DFT results

Formula	Symmetry	System	Theory	Remark	Result
Pt2GeSi	Pmc21	(010) surface, 6.0 Å film	PBEsol	-	density of states within about 0.2 eV of the Fermi level 0.551 states/eV per atom
trigonal NbMo2(10-10) surface	#164	film 3.9 angstroms in thickness	PBEsol	-	density of states within about 0.2 eV of the Fermi level 1.144 states/eV per atom
ZrTiSi4	F222	(110) surface, 4.2 Å film	LDA	doubtful	density of states within about 0.2 eV of the Fermi level 0.454 states/eV per atom
orthorhombic PtPdSi2(1 0 0) surface	#31	film 3.6 angstroms in thickness	PBEsol	-	density of states within about 0.2 eV of the Fermi level 0.637 states/eV per atom
MnZnS2	-	thin (110)-oriented layer, thickness ≈ 7 Å, indexed as {100} in the underlying cubic cell	PBE+rVV10L	-	density of states within about 0.2 eV of the Fermi level 0.298 states/eV per atom; spin polarisation near the Fermi level 9.87 %; largest spin moment on one atom 4.083 μB
monoclinic Ti5Nb(0 1 0) surface	#8	film 5.7 angstroms in thickness	PBE	-	density of states within about 0.2 eV of the Fermi level 1.649 states/eV per atom
trigonal CdMnTe2(10-10) surface	#164	film 3.7 angstroms in thickness	PBEsol	not the ground state	density of states within about 0.2 eV of the Fermi level 0.384 states/eV per atom; spin polarisation near the Fermi level 24.58 %; largest spin moment on one atom 4.316 μB
tetragonal TiVO4(1 0 0) surface	#119	film 5.6 angstroms in thickness	PBE	-	density of states within about 0.2 eV of the Fermi level 0.278 states/eV per atom; spin polarisation near the Fermi level 79.49 %; largest spin moment on one atom 0.799 μB